DFT-PBEsol run on CdI2-type HfS2, lithium on the hafnium site, 1-in-9 replacement (remark: doubtful: it includes the strain energy of another functional's geometry) finished: substitution energy = 5.66 eV
DFT (LDA) run on chalcopyrite-type CuPN2, niobium on the copper site, 1-in-10 replacement (remark: doubtful: it includes the strain energy of another functional's geometry) finished: substitution energy = 3.39 eV
SevenNet-0+D3(BJ) (machine-learned potential) run on La2Ti2SiO9 (space group C2/m), calcium on the lanthanum site (19-fold site), 1-in-4 replacement finished: substitution energy = 3.43 eV
DFT-PBEsol run on TiMnPtAl (space group F-43m), scandium on the titanium site, 1-in-8 replacement finished: substitution energy = 0.60 eV